Calculated properties

Q: What does GGA-PBE give for GeSi2O6 (space group C222)?
A: The computed direct band gap is 4.319 eV.

Q: What does r2SCAN+rVV10 give for RbNaPb2Cl6 (space group P4/mmm)?
A: The computed direct band gap is 2.042 eV.